Relaxed structures from a DFT study of O on C's site at the threading edge (a-type) dislocation in SiC (P63mc)

They can include metastable forms and reference structures, such as a clean host or a free molecule. Learned potentials proposed many of the starting structures, and made any amorphous part.

The defect in the perfect supercell (C239OSi240), relaxed in r2SCAN:
480
Lattice="15.3883 -15.992 0 15.3883 15.992 0 0 0 10.0766" pbc="T T T"
Si 13.845 -13.333 0.003
Si 24.619 -5.333 0.002
Si 20.002 -2.665 -0.001
Si 23.077 -2.665 0.002
Si 26.147 -2.672 0.001
Si 18.464 0 -0.001
Si 21.54 0 0.001
Si 24.617 -0.001 0.004
Si 27.719 -0.039 0.038
Si 20.005 2.666 0
Si 23.082 2.663 0.001
Si 26.161 2.651 0.002
Si 15.39 5.332 -0.001
Si 18.466 5.332 -0.001
Si 21.543 5.331 -0.001
Si 24.621 5.328 -0.001
Si 10.772 7.996 0
Si 13.849 7.999 0
Si 16.925 7.999 0
Si 12.308 10.661 0.003
Si 15.377 10.671 0.002
Si 16.92 13.327 0.003
Si 13.826 13.365 0.038
Si 30.238 -0.311 0.237
C 13.853 -13.332 1.889
C 16.937 -13.344 1.851
C 12.311 -10.662 1.886
C 15.391 -10.667 1.881
C 18.471 -10.66 1.882
C 7.693 -7.994 1.886
C 10.772 -7.997 1.886
C 13.851 -8 1.884
C 16.928 -7.998 1.884
C 20.006 -7.996 1.885
C 6.154 -5.327 1.884
C 9.233 -5.33 1.885
C 12.311 -5.333 1.885
C 15.388 -5.333 1.885
C 18.464 -5.332 1.886
C 21.541 -5.332 1.888
C 24.617 -5.334 1.89
C 4.614 -2.66 1.881
C 7.695 -2.664 1.883
C 10.773 -2.666 1.885
C 13.849 -2.667 1.886
C 16.925 -2.667 1.887
C 20.001 -2.666 1.888
C 23.076 -2.667 1.89
C 26.155 -2.668 1.894
C 3.068 0.017 1.851
C 6.161 0.003 1.882
C 9.236 0 1.884
C 12.312 -0.001 1.885
C 15.388 -0.001 1.887
C 18.463 -0.001 1.888
C 21.537 -0.001 1.89
C 24.608 -0.003 1.893
C 27.659 0.013 1.924
C 4.624 2.669 1.883
C 7.7 2.666 1.883
C 10.775 2.665 1.885
C 13.851 2.665 1.887
C 16.927 2.666 1.888
C 20.004 2.665 1.888
C 23.081 2.665 1.89
C 26.157 2.67 1.89
C 6.16 5.332 1.883
C 9.235 5.33 1.886
C 12.313 5.331 1.887
C 15.39 5.331 1.888
C 18.467 5.331 1.888
C 21.543 5.331 1.888
C 24.62 5.333 1.888
C 7.694 7.995 1.887
C 10.77 7.992 1.889
C 13.85 7.996 1.89
C 16.929 7.995 1.888
C 20.005 7.998 1.887
C 12.302 10.652 1.892
C 15.391 10.658 1.89
C 18.466 10.663 1.886
C 13.841 13.286 1.924
C 16.924 13.333 1.889
C 0.028 0.016 1.965
Si 15.393 -14.218 2.523
Si 13.847 -11.554 2.515
Si 16.931 -11.549 2.5
Si 9.231 -8.885 2.518
Si 12.31 -8.887 2.517
Si 15.389 -8.887 2.514
Si 18.468 -8.881 2.515
Si 21.546 -8.882 2.516
Si 7.693 -6.218 2.516
Si 10.771 -6.221 2.516
Si 13.85 -6.222 2.515
Si 16.927 -6.219 2.516
Si 20.005 -6.217 2.517
Si 23.082 -6.218 2.519
Si 6.155 -3.552 2.514
Si 9.234 -3.555 2.515
Si 12.312 -3.556 2.516
Si 15.388 -3.555 2.517
Si 18.465 -3.554 2.518
Si 21.541 -3.554 2.52
Si 24.617 -3.555 2.521
Si 1.539 -0.882 2.523
Si 4.62 -0.886 2.5
Si 7.7 -0.889 2.515
Si 10.776 -0.89 2.516
Si 13.851 -0.889 2.517
Si 16.927 -0.889 2.518
Si 20.002 -0.889 2.52
Si 23.076 -0.89 2.521
Si 26.145 -0.886 2.533
Si 29.219 -0.899 2.465
Si 3.085 1.781 2.51
Si 6.165 1.78 2.514
Si 9.239 1.777 2.515
Si 12.314 1.777 2.517
Si 15.39 1.777 2.518
Si 18.466 1.777 2.519
Si 21.543 1.776 2.52
Si 24.621 1.773 2.521
Si 27.685 1.772 2.53
Si 4.624 4.448 2.514
Si 7.7 4.444 2.515
Si 10.776 4.443 2.517
Si 13.852 4.443 2.518
Si 16.928 4.443 2.519
Si 20.005 4.442 2.519
Si 23.082 4.441 2.519
Si 26.157 4.441 2.518
Si 9.234 7.108 2.518
Si 12.312 7.109 2.519
Si 15.388 7.109 2.519
Si 18.466 7.108 2.519
Si 21.543 7.107 2.518
Si 10.768 9.77 2.52
Si 13.847 9.776 2.521
Si 16.925 9.772 2.518
Si 20.003 9.774 2.517
Si 12.304 12.425 2.533
Si 15.378 12.43 2.53
Si 18.462 12.438 2.515
C 15.393 -14.207 4.419
C 16.931 -11.556 4.401
C 13.85 -11.547 4.408
C 9.232 -8.884 4.413
C 12.31 -8.885 4.411
C 15.39 -8.887 4.409
C 18.467 -8.884 4.409
C 21.544 -8.884 4.411
C 7.693 -6.218 4.411
C 10.771 -6.22 4.411
C 13.85 -6.222 4.41
C 16.927 -6.221 4.411
C 20.003 -6.22 4.412
C 23.08 -6.221 4.414
C 6.155 -3.55 4.409
C 9.233 -3.554 4.41
C 12.311 -3.556 4.411
C 15.387 -3.556 4.412
C 18.464 -3.555 4.412
C 21.54 -3.555 4.414
C 24.614 -3.557 4.415
C 1.548 -0.888 4.419
C 4.615 -0.882 4.401
C 7.697 -0.888 4.409
C 10.774 -0.889 4.41
C 13.85 -0.89 4.412
C 16.926 -0.89 4.413
C 20.002 -0.889 4.414
C 23.078 -0.89 4.417
C 26.152 -0.894 4.425
C 29.233 -0.89 4.423
C 3.081 1.778 4.404
C 6.16 1.779 4.407
C 9.237 1.777 4.41
C 12.313 1.776 4.412
C 15.389 1.776 4.413
C 18.466 1.776 4.414
C 21.543 1.776 4.415
C 24.621 1.775 4.417
C 27.7 1.779 4.422
C 4.621 4.444 4.407
C 7.697 4.443 4.41
C 10.774 4.442 4.412
C 13.851 4.442 4.413
C 16.928 4.442 4.413
C 20.005 4.442 4.414
C 23.082 4.442 4.414
C 26.159 4.442 4.414
C 9.233 7.107 4.413
C 12.311 7.108 4.414
C 15.389 7.109 4.414
C 18.466 7.108 4.414
C 21.544 7.108 4.413
C 10.769 9.771 4.416
C 13.849 9.775 4.417
C 16.927 9.774 4.414
C 20.005 9.773 4.412
C 12.302 12.435 4.425
C 15.391 12.439 4.422
C 18.469 12.438 4.408
Si 13.845 -13.323 5.034
Si 16.928 -13.327 5.026
Si 12.308 -10.662 5.035
Si 15.387 -10.663 5.028
Si 18.47 -10.659 5.027
Si 7.693 -7.996 5.036
Si 10.77 -7.997 5.035
Si 13.849 -7.998 5.034
Si 16.927 -7.996 5.033
Si 20.006 -7.994 5.034
Si 6.154 -5.33 5.034
Si 9.232 -5.331 5.034
Si 12.31 -5.333 5.035
Si 15.388 -5.332 5.035
Si 18.465 -5.331 5.035
Si 21.543 -5.33 5.037
Si 24.619 -5.331 5.039
Si 4.615 -2.666 5.028
Si 7.696 -2.666 5.033
Si 10.773 -2.667 5.034
Si 13.85 -2.667 5.035
Si 16.927 -2.666 5.036
Si 20.003 -2.666 5.037
Si 23.08 -2.666 5.039
Si 26.152 -2.669 5.043
Si 3.078 0.001 5.026
Si 6.16 0.002 5.026
Si 9.238 0 5.033
Si 12.313 0 5.035
Si 15.389 0 5.036
Si 18.466 0 5.037
Si 21.543 -0.001 5.039
Si 24.62 -0.003 5.044
Si 27.699 -0.007 5.041
Si 4.624 2.669 5.027
Si 7.701 2.668 5.032
Si 10.777 2.667 5.035
Si 13.852 2.666 5.036
Si 16.928 2.666 5.037
Si 20.006 2.665 5.038
Si 23.083 2.663 5.039
Si 26.16 2.662 5.043
Si 6.161 5.334 5.033
Si 9.237 5.333 5.035
Si 12.314 5.333 5.037
Si 15.39 5.332 5.037
Si 18.467 5.331 5.037
Si 21.544 5.33 5.037
Si 24.62 5.329 5.037
Si 7.696 7.998 5.036
Si 10.773 7.998 5.039
Si 13.85 7.999 5.039
Si 16.927 7.997 5.038
Si 20.005 7.996 5.036
Si 12.308 10.663 5.044
Si 15.386 10.664 5.043
Si 18.465 10.66 5.035
Si 13.844 13.331 5.041
Si 16.928 13.322 5.034
Si 15.384 15.99 5.034
C 13.851 -13.322 6.919
C 16.94 -13.322 6.933
C 12.311 -10.662 6.924
C 15.394 -10.665 6.92
C 18.471 -10.658 6.917
C 7.693 -7.995 6.925
C 10.772 -7.997 6.924
C 13.851 -8 6.923
C 16.928 -7.997 6.922
C 20.006 -7.995 6.923
C 6.154 -5.327 6.923
C 9.233 -5.33 6.923
C 12.311 -5.333 6.923
C 15.388 -5.333 6.923
C 18.465 -5.331 6.924
C 21.542 -5.331 6.926
C 24.619 -5.332 6.928
C 4.617 -2.659 6.92
C 7.696 -2.664 6.922
C 10.773 -2.667 6.923
C 13.85 -2.667 6.924
C 16.926 -2.666 6.925
C 20.002 -2.666 6.926
C 23.079 -2.666 6.928
C 26.153 -2.669 6.925
C 3.088 0.008 6.933
C 6.162 0.002 6.917
C 9.238 0 6.922
C 12.313 -0.001 6.924
C 15.389 -0.001 6.925
C 18.465 0 6.926
C 21.542 0 6.928
C 24.62 -0.001 6.932
C 27.701 0 6.93
C 4.626 2.67 6.918
C 7.7 2.666 6.921
C 10.776 2.665 6.923
C 13.851 2.665 6.925
C 16.928 2.666 6.926
C 20.005 2.666 6.927
C 23.082 2.665 6.928
C 26.16 2.663 6.932
C 6.16 5.333 6.921
C 9.236 5.331 6.924
C 12.313 5.331 6.926
C 15.389 5.332 6.926
C 18.466 5.332 6.926
C 21.544 5.331 6.926
C 24.621 5.33 6.926
C 7.695 7.996 6.925
C 10.772 7.996 6.927
C 13.85 7.998 6.928
C 16.927 7.998 6.927
C 20.005 7.997 6.925
C 12.31 10.662 6.932
C 15.387 10.664 6.932
C 18.466 10.663 6.924
C 13.851 13.33 6.93
C 16.932 13.326 6.919
C 0.025 0.015 6.97
Si 15.382 -12.44 7.544
Si 18.485 -12.425 7.546
Si 3.074 -1.781 7.544
Si 1.57 0.906 7.503
Si 4.638 0.897 7.545
Si 12.308 -12.44 7.559
Si 10.771 -9.775 7.556
Si 13.849 -9.777 7.552
Si 16.929 -9.771 7.55
Si 20.012 -9.767 7.551
Si 9.233 -7.108 7.555
Si 12.311 -7.111 7.554
Si 15.388 -7.109 7.554
Si 18.467 -7.106 7.554
Si 21.546 -7.105 7.556
Si 4.614 -4.441 7.552
Si 7.694 -4.442 7.554
Si 10.773 -4.444 7.554
Si 13.85 -4.444 7.555
Si 16.927 -4.443 7.555
Si 20.004 -4.442 7.557
Si 23.082 -4.441 7.559
Si 26.158 -4.442 7.562
Si 6.159 -1.776 7.55
Si 9.236 -1.778 7.553
Si 12.312 -1.778 7.555
Si 15.389 -1.777 7.556
Si 18.465 -1.777 7.557
Si 21.542 -1.777 7.559
Si 24.619 -1.778 7.562
Si 27.69 -1.781 7.561
Si 7.704 0.89 7.55
Si 10.777 0.889 7.554
Si 13.852 0.889 7.556
Si 16.928 0.889 7.557
Si 20.005 0.888 7.558
Si 23.082 0.887 7.562
Si 26.161 0.883 7.575
Si 29.232 0.897 7.562
Si 6.167 3.56 7.55
Si 9.24 3.556 7.554
Si 12.315 3.556 7.556
Si 15.39 3.555 7.557
Si 18.467 3.554 7.557
Si 21.544 3.553 7.558
Si 24.622 3.551 7.561
Si 7.7 6.223 7.555
Si 10.775 6.221 7.557
Si 13.851 6.222 7.558
Si 16.928 6.221 7.558
Si 20.005 6.219 7.557
Si 23.082 6.219 7.557
Si 9.234 8.886 7.558
Si 12.311 8.887 7.562
Si 15.387 8.888 7.561
Si 18.465 8.885 7.557
Si 21.542 8.886 7.555
Si 16.925 11.549 7.559
Si 13.846 11.554 7.575
Si 15.393 14.206 7.562
O 1.811 1.045 9.327
C 15.41 -12.474 9.44
C 18.488 -12.428 9.443
C 13.857 -9.787 9.448
C 16.932 -9.776 9.446
C 20.012 -9.769 9.446
C 9.233 -7.107 9.45
C 12.313 -7.113 9.449
C 15.389 -7.111 9.448
C 18.466 -7.109 9.449
C 4.61 -4.428 9.448
C 7.694 -4.44 9.448
C 10.773 -4.444 9.449
C 13.85 -4.444 9.449
C 16.926 -4.444 9.45
C 6.157 -1.772 9.446
C 9.235 -1.777 9.448
C 12.312 -1.778 9.449
C 27.664 -1.797 9.439
C 3.059 -1.74 9.44
C 4.638 0.901 9.443
C 7.704 0.891 9.446
C 10.776 0.889 9.449
C 29.199 0.932 9.427
C 6.168 3.559 9.446
C 9.239 3.555 9.448
C 7.699 6.22 9.449
C 15.407 14.16 9.426
C 12.314 -12.438 9.454
C 10.773 -9.773 9.45
C 21.545 -7.107 9.45
C 20.003 -4.443 9.451
C 23.079 -4.443 9.453
C 26.152 -4.45 9.456
C 15.387 -1.778 9.45
C 18.463 -1.777 9.451
C 21.537 -1.777 9.453
C 24.61 -1.779 9.456
C 13.851 0.889 9.45
C 16.926 0.889 9.451
C 20.001 0.889 9.453
C 23.075 0.888 9.455
C 26.153 0.878 9.465
C 12.314 3.554 9.45
C 15.39 3.555 9.451
C 18.466 3.555 9.452
C 21.543 3.555 9.453
C 24.622 3.553 9.454
C 10.774 6.218 9.451
C 13.851 6.22 9.452
C 16.928 6.221 9.452
C 20.005 6.221 9.452
C 23.082 6.221 9.452
C 9.232 8.882 9.452
C 12.308 8.88 9.455
C 15.389 8.888 9.454
C 18.467 8.887 9.451
C 21.541 8.89 9.45
C 13.837 11.551 9.465
C 16.93 11.554 9.454
Si 16.962 -13.265 10.069
Si 12.308 -10.666 10.075
Si 15.399 -10.669 10.072
Si 18.477 -10.645 10.073
Si 7.693 -7.995 10.074
Si 10.771 -7.998 10.074
Si 13.853 -8.003 10.072
Si 16.928 -7.995 10.072
Si 20.008 -7.991 10.073
Si 6.152 -5.325 10.073
Si 9.233 -5.332 10.073
Si 12.312 -5.335 10.073
Si 15.388 -5.332 10.073
Si 18.466 -5.33 10.074
Si 21.543 -5.329 10.075
Si 4.616 -2.653 10.073
Si 7.697 -2.666 10.071
Si 10.774 -2.667 10.073
Si 13.85 -2.667 10.073
Si 16.926 -2.666 10.074
Si 3.15 -0.001 10.069
Si 6.176 0 10.072
Si 9.242 -0.001 10.072
Si 12.314 -0.001 10.073
Si 15.389 0 10.074
Si 4.641 2.678 10.075
Si 7.706 2.668 10.072
Si 10.778 2.666 10.073
Si 13.852 2.666 10.074
Si 16.928 2.666 10.075
Si 6.164 5.337 10.072
Si 9.238 5.332 10.074
Si 12.314 5.332 10.075
Si 7.697 7.998 10.075
Si 20.004 7.997 10.075
Si 18.461 10.662 10.075

The defect in the perfect supercell (C239OSi240, charge +1, net moment 1 μB), relaxed in r2SCAN:
480
Lattice="15.3883 -15.992 0 15.3883 15.992 0 0 0 10.0766" pbc="T T T"
Si 13.852 -13.315 0.007
Si 16.924 -13.315 0.007
Si 12.309 -10.651 0.005
Si 18.467 -10.651 0.005
Si 15.388 -10.647 0.008
Si 10.771 -7.991 0.002
Si 13.849 -7.988 0.004
Si 16.928 -7.987 0.004
Si 20.006 -7.991 0.001
Si 12.31 -5.326 0.001
Si 15.388 -5.325 0.002
Si 18.467 -5.326 0.001
Si 13.849 -2.663 0
Si 16.928 -2.663 0
Si 4.614 2.668 0.003
Si 7.691 2.665 -0.001
Si 23.085 2.665 0
Si 26.163 2.668 0.003
Si 6.155 5.333 0.001
Si 24.622 5.333 0.001
O 15.388 15.639 1.752
C 13.827 -13.284 1.891
C 16.95 -13.283 1.891
C 12.303 -10.64 1.893
C 15.388 -10.644 1.896
C 18.474 -10.64 1.893
C 7.693 -7.995 1.887
C 10.768 -7.987 1.89
C 13.848 -7.986 1.893
C 16.929 -7.986 1.892
C 20.009 -7.987 1.89
C 6.153 -5.331 1.885
C 9.23 -5.326 1.887
C 12.309 -5.325 1.889
C 15.388 -5.325 1.89
C 18.468 -5.325 1.889
C 21.547 -5.326 1.887
C 24.623 -5.331 1.885
C 4.611 -2.667 1.882
C 7.689 -2.663 1.886
C 10.768 -2.663 1.888
C 13.848 -2.662 1.888
C 16.928 -2.662 1.888
C 20.008 -2.663 1.888
C 23.087 -2.663 1.886
C 26.166 -2.667 1.882
C 3.035 0.002 1.88
C 6.137 0.001 1.886
C 9.224 0.001 1.887
C 12.307 0 1.887
C 15.388 0 1.887
C 18.47 0.001 1.887
C 21.552 0.001 1.887
C 24.639 0.001 1.886
C 27.742 0.002 1.88
C 4.609 2.665 1.892
C 7.689 2.664 1.888
C 10.768 2.664 1.887
C 13.848 2.663 1.886
C 16.928 2.663 1.886
C 20.008 2.664 1.887
C 23.088 2.664 1.888
C 26.168 2.665 1.892
C 6.154 5.332 1.889
C 9.231 5.328 1.887
C 12.309 5.326 1.885
C 15.388 5.326 1.885
C 18.467 5.326 1.885
C 21.546 5.328 1.887
C 24.622 5.332 1.889
C 7.695 7.997 1.887
C 10.77 7.991 1.884
C 13.849 7.988 1.882
C 16.928 7.988 1.882
C 20.006 7.991 1.884
C 12.31 10.649 1.88
C 15.388 10.645 1.876
C 18.467 10.649 1.88
C 13.848 13.297 1.871
C 16.929 13.298 1.871
Si 13.839 -11.51 2.531
Si 16.937 -11.509 2.531
Si 9.233 -8.881 2.52
Si 12.305 -8.867 2.524
Si 15.388 -8.866 2.525
Si 18.471 -8.866 2.524
Si 21.544 -8.881 2.52
Si 7.694 -6.218 2.518
Si 10.769 -6.211 2.52
Si 13.848 -6.209 2.522
Si 16.928 -6.209 2.522
Si 20.007 -6.211 2.52
Si 23.082 -6.219 2.518
Si 6.156 -3.556 2.516
Si 9.231 -3.551 2.518
Si 21.545 -3.551 2.518
Si 24.62 -3.556 2.516
Si 12.309 -3.549 2.52
Si 15.388 -3.548 2.52
Si 18.467 -3.549 2.52
Si 1.58 -0.962 2.511
Si 29.196 -0.962 2.511
Si 4.607 -0.894 2.519
Si 7.687 -0.888 2.518
Si 10.768 -0.887 2.518
Si 13.848 -0.886 2.519
Si 16.928 -0.886 2.519
Si 20.009 -0.887 2.518
Si 23.089 -0.888 2.518
Si 26.17 -0.895 2.519
Si 3.072 1.789 2.526
Si 6.152 1.779 2.521
Si 9.23 1.777 2.519
Si 12.309 1.776 2.518
Si 15.388 1.776 2.518
Si 18.468 1.776 2.518
Si 21.547 1.777 2.519
Si 24.625 1.779 2.521
Si 27.705 1.789 2.526
Si 4.616 4.45 2.523
Si 7.693 4.442 2.519
Si 10.77 4.44 2.518
Si 13.848 4.438 2.517
Si 16.928 4.438 2.517
Si 20.006 4.44 2.518
Si 23.084 4.442 2.52
Si 26.16 4.45 2.523
Si 9.231 7.105 2.517
Si 12.309 7.101 2.515
Si 15.388 7.099 2.515
Si 18.468 7.101 2.515
Si 21.545 7.105 2.518
Si 10.768 9.764 2.514
Si 13.847 9.758 2.512
Si 16.929 9.758 2.512
Si 20.009 9.764 2.514
Si 12.299 12.415 2.511
Si 15.388 12.407 2.509
Si 18.477 12.415 2.512
Si 15.389 -13.946 2.621
C 13.846 -11.536 4.425
C 16.931 -11.536 4.425
C 9.233 -8.882 4.415
C 12.309 -8.876 4.418
C 15.388 -8.876 4.42
C 18.468 -8.876 4.418
C 21.543 -8.882 4.415
C 7.693 -6.218 4.412
C 10.77 -6.214 4.415
C 13.849 -6.213 4.416
C 16.928 -6.213 4.416
C 20.007 -6.214 4.415
C 23.084 -6.218 4.412
C 6.151 -3.553 4.41
C 9.229 -3.551 4.413
C 21.547 -3.551 4.413
C 24.625 -3.553 4.41
C 12.309 -3.55 4.414
C 15.388 -3.549 4.415
C 18.468 -3.55 4.414
C 1.518 -0.882 4.376
C 4.605 -0.887 4.411
C 7.687 -0.887 4.412
C 10.768 -0.886 4.413
C 13.848 -0.886 4.413
C 16.928 -0.886 4.413
C 20.009 -0.886 4.413
C 23.09 -0.887 4.412
C 26.171 -0.887 4.411
C 29.259 -0.882 4.376
C 3.07 1.784 4.418
C 6.15 1.778 4.415
C 9.229 1.777 4.413
C 12.308 1.777 4.413
C 15.388 1.777 4.412
C 18.468 1.777 4.413
C 21.547 1.777 4.413
C 24.626 1.778 4.415
C 27.707 1.784 4.418
C 4.615 4.446 4.417
C 7.692 4.443 4.414
C 10.77 4.441 4.412
C 13.849 4.44 4.411
C 16.928 4.44 4.411
C 20.007 4.441 4.412
C 23.085 4.443 4.414
C 26.162 4.446 4.417
C 9.232 7.107 4.412
C 12.309 7.104 4.41
C 15.388 7.103 4.409
C 18.467 7.104 4.41
C 21.545 7.107 4.412
C 10.772 9.771 4.409
C 13.849 9.767 4.406
C 16.928 9.767 4.406
C 20.005 9.771 4.409
C 12.313 12.436 4.404
C 15.388 12.428 4.4
C 18.463 12.436 4.404
C 15.388 -14.178 4.459
Si 15.388 -15.975 5.027
Si 12.305 -10.648 5.046
Si 15.388 -10.648 5.048
Si 18.472 -10.648 5.046
Si 7.693 -7.995 5.037
Si 10.769 -7.989 5.04
Si 13.848 -7.987 5.042
Si 16.928 -7.987 5.042
Si 20.007 -7.989 5.04
Si 6.155 -5.332 5.034
Si 9.231 -5.328 5.037
Si 12.309 -5.325 5.039
Si 15.388 -5.324 5.04
Si 18.467 -5.325 5.039
Si 21.545 -5.327 5.037
Si 24.622 -5.332 5.034
Si 4.615 -2.668 5.033
Si 7.692 -2.664 5.036
Si 10.77 -2.663 5.037
Si 13.849 -2.662 5.038
Si 16.928 -2.662 5.038
Si 20.007 -2.663 5.037
Si 23.084 -2.664 5.036
Si 26.161 -2.668 5.033
Si 3.074 0.009 5.029
Si 6.152 0.002 5.036
Si 9.23 0.001 5.037
Si 12.309 0.001 5.037
Si 15.388 0.001 5.037
Si 18.468 0.001 5.037
Si 21.546 0.001 5.037
Si 24.624 0.002 5.036
Si 27.703 0.009 5.029
Si 4.618 2.672 5.04
Si 7.693 2.667 5.038
Si 10.77 2.665 5.037
Si 13.849 2.664 5.036
Si 16.928 2.663 5.036
Si 20.006 2.665 5.037
Si 23.083 2.667 5.038
Si 26.158 2.672 5.04
Si 6.157 5.334 5.039
Si 9.233 5.33 5.037
Si 12.31 5.327 5.035
Si 15.388 5.326 5.034
Si 18.467 5.327 5.035
Si 21.544 5.33 5.037
Si 24.619 5.334 5.039
Si 7.695 7.997 5.037
Si 10.771 7.992 5.034
Si 13.849 7.988 5.032
Si 16.928 7.988 5.032
Si 20.005 7.992 5.034
Si 15.388 10.646 5.029
Si 12.31 10.653 5.031
Si 18.466 10.653 5.031
Si 13.853 13.314 5.022
Si 16.923 13.314 5.022
Si 13.837 -13.3 5.067
Si 16.94 -13.3 5.067
C 12.31 -10.657 6.934
C 15.388 -10.656 6.936
C 18.467 -10.657 6.934
C 7.694 -7.996 6.926
C 10.771 -7.992 6.929
C 13.849 -7.992 6.931
C 16.927 -7.991 6.931
C 20.006 -7.992 6.928
C 6.154 -5.331 6.923
C 9.231 -5.329 6.926
C 12.309 -5.327 6.928
C 15.388 -5.327 6.928
C 18.467 -5.327 6.928
C 21.545 -5.329 6.926
C 24.622 -5.331 6.923
C 4.614 -2.667 6.921
C 7.691 -2.665 6.924
C 10.769 -2.664 6.926
C 13.848 -2.663 6.927
C 16.928 -2.663 6.927
C 20.007 -2.664 6.926
C 23.086 -2.665 6.924
C 26.163 -2.667 6.921
C 3.066 -0.001 6.923
C 6.148 0 6.925
C 9.228 0 6.925
C 12.308 0 6.926
C 15.388 0 6.926
C 18.468 0 6.926
C 21.548 0 6.925
C 24.628 0 6.925
C 27.711 -0.001 6.923
C 4.613 2.667 6.929
C 7.691 2.665 6.926
C 10.769 2.664 6.925
C 13.848 2.664 6.925
C 16.928 2.664 6.925
C 20.007 2.664 6.925
C 23.086 2.665 6.926
C 26.164 2.667 6.929
C 6.154 5.332 6.928
C 9.231 5.33 6.925
C 12.309 5.328 6.923
C 15.388 5.327 6.923
C 18.467 5.328 6.924
C 21.545 5.329 6.925
C 24.622 5.332 6.928
C 7.694 7.996 6.925
C 10.771 7.993 6.923
C 13.849 7.991 6.921
C 16.928 7.991 6.921
C 20.006 7.993 6.923
C 12.31 10.657 6.918
C 15.388 10.655 6.916
C 18.467 10.657 6.918
C 13.849 13.323 6.908
C 16.928 13.323 6.908
C 15.388 15.989 6.919
C 13.847 -13.323 6.951
C 16.93 -13.323 6.951
Si 3.078 -1.782 7.547
Si 27.698 -1.782 7.547
Si 13.848 11.538 7.543
Si 16.928 11.538 7.543
Si 15.388 14.199 7.529
Si 12.305 -12.429 7.569
Si 15.388 -12.427 7.571
Si 18.472 -12.429 7.569
Si 10.769 -9.767 7.561
Si 13.848 -9.765 7.564
Si 16.929 -9.764 7.564
Si 20.008 -9.767 7.561
Si 9.231 -7.105 7.558
Si 12.309 -7.102 7.56
Si 15.388 -7.101 7.561
Si 18.467 -7.102 7.56
Si 21.545 -7.105 7.558
Si 4.617 -4.447 7.552
Si 7.693 -4.442 7.555
Si 10.77 -4.44 7.558
Si 13.849 -4.439 7.559
Si 16.928 -4.439 7.559
Si 20.006 -4.44 7.558
Si 23.083 -4.442 7.555
Si 26.159 -4.447 7.552
Si 6.155 -1.778 7.554
Si 9.231 -1.776 7.556
Si 12.309 -1.776 7.557
Si 15.388 -1.776 7.558
Si 18.467 -1.776 7.557
Si 21.545 -1.776 7.556
Si 24.622 -1.778 7.554
Si 1.535 0.889 7.559
Si 4.614 0.891 7.553
Si 7.692 0.889 7.556
Si 10.77 0.888 7.556
Si 13.849 0.887 7.556
Si 16.928 0.887 7.556
Si 20.007 0.888 7.556
Si 23.085 0.889 7.556
Si 26.162 0.89 7.554
Si 29.241 0.889 7.559
Si 15.388 3.55 7.555
Si 6.156 3.556 7.559
Si 9.232 3.553 7.557
Si 12.31 3.551 7.556
Si 18.467 3.551 7.556
Si 21.544 3.553 7.557
Si 24.62 3.556 7.559
Si 7.695 6.22 7.557
Si 10.771 6.215 7.555
Si 13.849 6.213 7.554
Si 16.928 6.213 7.554
Si 20.005 6.215 7.555
Si 23.082 6.22 7.558
Si 9.233 8.882 7.555
Si 12.31 8.877 7.552
Si 15.388 8.874 7.55
Si 18.467 8.877 7.552
Si 21.544 8.882 7.555
C 4.615 -4.445 9.447
C 7.692 -4.441 9.45
C 23.085 -4.442 9.45
C 26.162 -4.445 9.447
C 3.074 -1.782 9.444
C 6.151 -1.777 9.449
C 24.626 -1.777 9.449
C 27.703 -1.782 9.444
C 15.388 3.55 9.45
C 10.77 6.215 9.45
C 13.849 6.213 9.448
C 16.928 6.213 9.448
C 20.006 6.215 9.45
C 9.233 8.883 9.45
C 12.31 8.877 9.446
C 15.388 8.876 9.444
C 18.466 8.877 9.446
C 21.543 8.883 9.45
C 13.849 11.537 9.438
C 16.928 11.537 9.438
C 15.388 14.186 9.427
C 12.314 -12.437 9.461
C 15.388 -12.433 9.464
C 18.463 -12.437 9.461
C 10.771 -9.77 9.455
C 13.849 -9.768 9.458
C 16.927 -9.768 9.458
C 20.005 -9.77 9.455
C 9.231 -7.106 9.452
C 12.309 -7.104 9.455
C 15.388 -7.103 9.456
C 18.467 -7.104 9.455
C 21.545 -7.106 9.452
C 10.77 -4.44 9.452
C 13.848 -4.44 9.453
C 16.928 -4.44 9.453
C 20.007 -4.44 9.452
C 9.229 -1.776 9.451
C 12.309 -1.776 9.452
C 15.388 -1.776 9.452
C 18.468 -1.776 9.452
C 21.547 -1.776 9.451
C 1.521 0.876 9.483
C 4.606 0.888 9.451
C 7.687 0.888 9.452
C 10.767 0.887 9.451
C 13.848 0.887 9.451
C 16.928 0.887 9.451
C 20.009 0.887 9.451
C 23.09 0.888 9.452
C 26.171 0.888 9.451
C 29.255 0.877 9.483
C 6.15 3.553 9.454
C 9.229 3.552 9.451
C 12.309 3.551 9.45
C 18.468 3.55 9.45
C 21.547 3.552 9.451
C 24.626 3.553 9.454
C 7.693 6.219 9.452
C 23.084 6.219 9.452
Si 15.388 15.941 9.995
Si 7.695 -7.996 10.075
Si 6.157 -5.334 10.072
Si 9.232 -5.329 10.075
Si 21.544 -5.329 10.075
Si 24.62 -5.334 10.072
Si 4.619 -2.671 10.068
Si 7.693 -2.666 10.073
Si 10.77 -2.664 10.075
Si 20.006 -2.664 10.075
Si 23.083 -2.666 10.073
Si 26.157 -2.671 10.068
Si 3.08 -0.008 10.067
Si 6.151 -0.001 10.073
Si 9.229 0 10.075
Si 12.309 0 10.075
Si 15.388 0 10.075
Si 18.468 0 10.075
Si 21.547 0 10.075
Si 24.625 -0.001 10.073
Si 27.697 -0.008 10.067
Si 10.77 2.663 10.075
Si 13.849 2.662 10.074
Si 16.928 2.662 10.074
Si 20.007 2.663 10.075
Si 9.231 5.329 10.075
Si 12.309 5.326 10.073
Si 15.388 5.325 10.073
Si 18.467 5.326 10.073
Si 21.545 5.328 10.075
Si 7.693 7.996 10.075
Si 10.77 7.99 10.072
Si 13.848 7.987 10.07
Si 16.928 7.987 10.07
Si 20.007 7.99 10.072
Si 12.307 10.649 10.067
Si 15.388 10.646 10.064
Si 18.47 10.649 10.067
Si 13.841 13.302 10.055
Si 16.936 13.302 10.055
